{"compound": "fluorinated α-Al2O3(0001), with 15.3 bridging F per nm², then modified (O replaced by 2 F: 0.7 per nm²)", "system": "recoil ejection of AlF from the surface, outward-normal kick to the whole AlF group incl. shared ligands, 2 Al-O, 3 Al-F and 1 F-Al bonds to the surface, Al 3.50 Å below the highest atom, 1.37 nm² cell, 0 K, one trajectory, 13.75 eV recoil, departing fragment = kicked atoms plus ligands that stayed on them, minus any that broke away", "method": "r2SCAN molecular dynamics", "remark": "may be off, as the trajectory didn't conserve energy well", "rise of the departing fragment (at 7.26 fs) [Å]": 0.53, "rise of the departing fragment (at 15.51 fs) [Å]": 1.03, "rise of the departing fragment (at 25.51 fs) [Å]": 1.53, "rise of the departing fragment (at 38.58 fs) [Å]": 2.07, "rise of the departing fragment (at 52.34 fs) [Å]": 2.53, "rise of the departing fragment (at 67.35 fs) [Å]": 3.03}